Compound, Space group, Method, Result
Bi4GaIn3, "P-43m, No. 215", r2SCAN+rVV10, degree of current spin polarization (negative when minority-spin dominated) 0.00 %; root-mean-square band velocity at EF 5.33 10⁵ m/s; lowest plasma frequency ωp along any direction 3.45 eV; ρλ product 24.4 10⁻¹⁶ Ω m²; ρλ along the best axis 24.4 10⁻¹⁶ Ω m²; product of bulk resistivity and mean free path along the least favourable axis 24.4 10⁻¹⁶ Ω m²
Lu2LiTe3, "C2/m, No. 12", r2SCAN+rVV10, degree of current spin polarization (negative when minority-spin dominated) 0.00 %; root-mean-square band velocity at EF 5.92 10⁵ m/s; lowest plasma frequency ωp along any direction 3.19 eV; ρλ product 24.8 10⁻¹⁶ Ω m²; ρλ along the best axis 22.8 10⁻¹⁶ Ω m²; product of bulk resistivity and mean free path along the least favourable axis 29.6 10⁻¹⁶ Ω m²
W2Si, "I4/mcm, No. 140", r2SCAN, degree of current spin polarization (negative when minority-spin dominated) 0.00 %; lowest plasma frequency ωp along any direction 4.86 eV; maximum plasma frequency over all directions 6.62 eV; ρλ product 9.6 10⁻¹⁶ Ω m²; ρλ along the best axis 6.7 10⁻¹⁶ Ω m²; product of bulk resistivity and mean free path along the least favourable axis 12.3 10⁻¹⁶ Ω m²
Sc5Se4, "I4/m, No. 87", r2SCAN, degree of current spin polarization (negative when minority-spin dominated) 0.00 %; lowest plasma frequency ωp along any direction 1.66 eV; maximum plasma frequency over all directions 2.39 eV; ρλ product 33.2 10⁻¹⁶ Ω m²; ρλ along the best axis 20.1 10⁻¹⁶ Ω m²; product of bulk resistivity and mean free path along the least favourable axis 49.5 10⁻¹⁶ Ω m²
GaCu5P, "P4/mmm, No. 123", r2SCAN, degree of current spin polarization (negative when minority-spin dominated) 0.00 %; lowest plasma frequency ωp along any direction 6.13 eV; maximum plasma frequency over all directions 6.61 eV; ρλ product 10.3 10⁻¹⁶ Ω m²; ρλ along the best axis 9.8 10⁻¹⁶ Ω m²; product of bulk resistivity and mean free path along the least favourable axis 11.5 10⁻¹⁶ Ω m²
Ni2MgY6, "Immm, No. 71", r2SCAN, degree of current spin polarization (negative when minority-spin dominated) 0.00 %; lowest plasma frequency ωp along any direction 1.53 eV; maximum plasma frequency over all directions 1.66 eV; ρλ product 32.0 10⁻¹⁶ Ω m²; ρλ along the best axis 30.1 10⁻¹⁶ Ω m²; product of bulk resistivity and mean free path along the least favourable axis 34.1 10⁻¹⁶ Ω m²
Sr2CaPd, Pnma, r2SCAN, degree of current spin polarization (negative when minority-spin dominated) 0.00 %; lowest plasma frequency ωp along any direction 1.81 eV; maximum plasma frequency over all directions 2.57 eV; ρλ product 34.9 10⁻¹⁶ Ω m²; ρλ along the best axis 28.8 10⁻¹⁶ Ω m²; product of bulk resistivity and mean free path along the least favourable axis 50.2 10⁻¹⁶ Ω m²
AlInSc2, "P4/mmm, No. 123", r2SCAN, degree of current spin polarization (negative when minority-spin dominated) 0.00 %; lowest plasma frequency ωp along any direction 3.51 eV; maximum plasma frequency over all directions 3.59 eV; ρλ product 17.9 10⁻¹⁶ Ω m²; ρλ along the best axis 17.6 10⁻¹⁶ Ω m²; product of bulk resistivity and mean free path along the least favourable axis 18.7 10⁻¹⁶ Ω m²
CdMg, "Pmma, No. 51", r2SCAN+rVV10, degree of current spin polarization (negative when minority-spin dominated) 0.00 %; root-mean-square band velocity at EF 11.57 10⁵ m/s; lowest plasma frequency ωp along any direction 6.08 eV; ρλ product 13.4 10⁻¹⁶ Ω m²; ρλ along the best axis 11.6 10⁻¹⁶ Ω m²; product of bulk resistivity and mean free path along the least favourable axis 15.6 10⁻¹⁶ Ω m²
W5Ge3, "I4/mcm, No. 140", r2SCAN, degree of current spin polarization (negative when minority-spin dominated) 0.00 %; lowest plasma frequency ωp along any direction 3.45 eV; maximum plasma frequency over all directions 3.57 eV; ρλ product 13.6 10⁻¹⁶ Ω m²; ρλ along the best axis 12.9 10⁻¹⁶ Ω m²; product of bulk resistivity and mean free path along the least favourable axis 15.2 10⁻¹⁶ Ω m²
Al2W3Si4, "C2, No. 5", r2SCAN, degree of current spin polarization (negative when minority-spin dominated) 0.00 %; lowest plasma frequency ωp along any direction 2.08 eV; maximum plasma frequency over all directions 3.68 eV; ρλ product 24.2 10⁻¹⁶ Ω m²; ρλ along the best axis 16.3 10⁻¹⁶ Ω m²; product of bulk resistivity and mean free path along the least favourable axis 33.2 10⁻¹⁶ Ω m²
AlSc2B2, "Cmmm, No. 65", r2SCAN, degree of current spin polarization (negative when minority-spin dominated) 0.00 %; lowest plasma frequency ωp along any direction 3.28 eV; maximum plasma frequency over all directions 4.92 eV; ρλ product 18.8 10⁻¹⁶ Ω m²; ρλ along the best axis 12.4 10⁻¹⁶ Ω m²; product of bulk resistivity and mean free path along the least favourable axis 28.0 10⁻¹⁶ Ω m²